Relaxed structures from a DFT study of randomly placed Ru atoms on Al sites in RuAl (Pm-3m); 11.8 per 100 lattice sites, or 24% of the Al sites, begun with parallel moments

They can include metastable forms, forms that only their symmetry keeps from distorting, and reference structures, such as a clean host or a free molecule. Many lattices were held, and may come from another functional. Learned potentials proposed many of the starting structures, and made any amorphous part.

A periodic cell (81 Al and 131 Ru atoms, net moment 13.4 μB), relaxed in PBEsol with the lattice free:
212
Lattice="0.0086 -5.9995 11.9493 -8.9313 8.994 5.9657 -11.8979 -8.9809 -2.9867" pbc="T T T"
Al -10.392 -7.52 -1.534
Ru -13.316 -7.299 -1.516
Ru -11.907 -9.007 -0.027
Ru -14.926 -5.992 0.017
Ru -8.937 -6.014 0.008
Ru -8.943 -2.975 -0.026
Ru -5.958 -2.963 -0.022
Ru -11.863 -6.221 0.197
Ru -10.539 -4.406 1.226
Al -13.324 -4.372 1.403
Al -7.407 -4.443 1.448
Al -13.44 -7.674 1.469
Al -10.355 -7.69 1.518
Al -4.5 -4.483 1.469
Al -16.427 -4.374 1.472
Al -16.361 -1.557 1.528
Al -4.456 -1.564 1.53
Al -7.458 -1.532 1.544
Al -13.419 -1.436 1.529
Al -10.372 -1.442 1.504
Al -1.536 -1.474 1.561
Ru -8.924 -6.02 2.783
Ru -14.829 -5.93 2.761
Ru -11.913 -6.025 2.86
Ru -2.949 -3.053 2.945
Ru -8.976 -3.045 2.946
Ru -17.865 0.011 2.922
Ru -3.036 0.036 2.932
Ru -11.893 -11.95 3.033
Ru -11.933 -8.956 3.043
Ru -8.907 -8.97 3.034
Ru -5.995 -5.977 2.975
Ru -17.883 -3.008 3.022
Ru -14.867 -3.031 2.989
Ru -11.843 -3.024 2.981
Ru -6.005 -3.023 3.029
Ru -5.915 -0.051 2.964
Ru -14.898 -0.001 2.97
Ru -11.894 -0.009 2.991
Ru -8.885 0.006 2.964
Ru -8.909 2.959 2.988
Ru -5.952 3.041 2.99
Ru -13.585 -7.35 4.439
Al -13.379 -4.514 4.447
Al -1.496 -1.531 4.439
Al -7.386 1.424 4.397
Al -16.383 1.474 4.45
Ru -13.427 1.483 4.431
Al -13.439 -10.438 4.481
Al -10.428 -10.417 4.497
Al -7.44 -7.463 4.464
Ru -10.386 -7.274 4.471
Ru -16.262 -4.699 4.473
Ru -10.284 -4.675 4.463
Ru -7.642 -4.619 4.478
Al -4.486 -4.494 4.479
Al -4.473 -1.576 4.475
Al -16.339 -1.514 4.473
Al -13.384 -1.512 4.471
Al -10.401 -1.495 4.483
Al -7.463 -1.526 4.492
Al -19.263 -1.43 4.521
Al -10.408 1.449 4.466
Al -4.516 1.462 4.466
Al -13.402 4.482 4.484
Ru -7.644 4.565 4.542
Ru -10.224 4.499 4.644
Ru -11.936 -8.895 5.927
Ru -11.864 -3.027 5.928
Ru -14.849 -0.033 5.945
Ru -11.888 2.983 5.945
Ru -5.983 2.995 5.92
Ru -11.927 -11.925 5.966
Ru -14.874 -8.93 5.958
Ru -8.923 -8.919 5.965
Ru -11.94 -5.974 6.029
Ru -5.995 -5.985 5.998
Ru -17.833 -3.035 5.962
Ru -14.879 -3.044 5.961
Ru -8.947 -3.019 5.977
Ru -6.008 -3.025 5.958
Ru -2.979 -2.975 5.975
Ru -17.81 -0.02 5.956
Ru -11.91 -0.006 5.973
Ru -8.907 -0.004 5.994
Ru -5.89 0.008 5.978
Ru -3.012 -0.006 5.96
Ru -8.837 2.84 5.996
Ru -14.9 2.976 5.951
Ru -11.89 6.011 5.955
Ru -8.883 6.18 6.019
Ru -8.912 -6.037 6.122
Ru -14.827 -5.948 6.137
Ru -10.317 4.488 7.263
Al -10.387 -10.42 7.423
Al -16.359 -1.497 7.445
Al -16.302 1.419 7.431
Ru -4.286 1.683 7.431
Al -13.372 -10.427 7.469
Al -10.439 -7.555 7.511
Al -16.377 -7.53 7.488
Al -13.369 -7.547 7.54
Al -7.395 -7.546 7.532
Al -4.449 -7.494 7.498
Al -4.473 -4.453 7.483
Al -1.529 -4.47 7.462
Al -16.425 -4.417 7.516
Al -13.35 -4.38 7.548
Al -10.436 -4.439 7.496
Al -7.382 -4.44 7.526
Al -19.315 -1.497 7.476
Al -13.383 -1.506 7.462
Ru -10.429 -1.469 7.46
Al -7.403 -1.48 7.463
Al -4.469 -1.528 7.482
Al -7.345 1.443 7.491
Al -13.403 1.486 7.452
Al -10.459 1.468 7.48
Al -7.41 4.49 7.461
Ru -11.838 -11.997 8.826
Ru -8.987 -11.971 8.948
Ru -14.899 -5.973 8.912
Ru -11.9 -5.972 8.939
Ru -8.92 -5.959 8.908
Ru -5.909 0.032 8.938
Ru -11.895 3.033 8.891
Ru -8.895 2.988 8.92
Ru -8.907 5.977 8.929
Ru -14.819 -9.047 8.993
Ru -11.894 -9.028 9.018
Ru -8.966 -9.037 9.016
Ru -5.924 -9.006 8.972
Ru -17.842 -5.976 8.983
Ru -5.921 -5.978 9.009
Ru -2.99 -5.959 8.995
Ru -14.885 -2.965 8.979
Ru -11.884 -2.955 9.01
Ru -8.914 -2.958 8.965
Ru -5.937 -2.98 9.032
Ru -2.987 -2.986 9.038
Ru -17.858 -2.938 9.024
Ru -14.847 0.015 8.952
Ru -11.895 0.009 8.979
Ru -8.92 0.045 8.965
Ru -5.941 2.991 8.99
Al -16.286 -7.529 10.423
Al -7.49 -7.502 10.36
Al -4.41 -7.538 10.378
Al -13.436 -7.403 10.394
Al -10.384 -7.434 10.397
Al -16.346 -4.479 10.423
Al -16.306 -1.41 10.449
Ru -7.469 -1.415 10.437
Al -4.453 -1.42 10.424
Ru -10.462 1.568 10.448
Al -10.406 4.496 10.445
Al -7.436 -10.496 10.454
Ru -13.418 -4.51 10.474
Al -10.379 -4.502 10.457
Al -7.418 -4.483 10.481
Al -1.531 -4.514 10.452
Al -13.405 -1.492 10.479
Al -10.393 -1.468 10.472
Al -13.417 1.535 10.459
Al -7.43 1.507 10.491
Ru -7.452 4.53 10.533
Ru -13.193 -10.655 10.557
Ru -10.576 -10.545 10.62
Ru -19.315 -4.463 10.614
Ru -4.527 -4.502 10.666
Ru -14.797 -8.974 11.916
Ru -11.92 -8.796 11.904
Ru -5.953 -6.171 11.909
Ru -17.761 -6.042 11.893
Ru -11.891 -5.988 11.936
Ru -0.017 -5.969 11.91
Ru -17.788 -2.914 11.922
Ru -11.909 0.002 11.946
Ru -11.942 3.018 11.944
Ru -14.909 -5.977 11.963
Ru -8.857 -5.999 11.951
Ru -2.97 -6.029 11.989
Ru -14.911 -2.983 11.972
Ru -11.882 -2.996 11.951
Ru -8.891 -2.994 11.987
Ru -2.982 -2.927 11.97
Ru -5.943 -2.829 11.953
Ru -14.865 0.02 11.966
Ru -5.955 0.012 11.961
Ru -8.946 0.052 11.97
Ru -8.935 3.015 11.979
Ru -19.306 -4.522 13.195
Ru -7.218 -4.523 13.338
Ru -4.625 -4.516 13.277
Al -13.36 -4.48 13.447
Al -10.406 -4.522 13.437
Ru -13.39 -1.51 13.436
Al -10.392 -1.493 13.438
Al -10.518 1.505 13.414
Al -7.415 1.521 13.409
Al -16.389 -4.481 13.457
Al -7.474 -1.454 13.504
Al -16.369 -1.431 13.485
Al -4.445 -1.44 13.487
Ru -14.89 -3.002 14.924
Ru -5.982 0.023 14.946
Ru -8.96 0.067 14.93
Ru -8.983 2.956 14.883
Ru -11.825 -2.966 14.984
Ru -11.855 -0.072 14.963
Al -10.456 1.504 16.421
Al -7.396 1.551 16.379
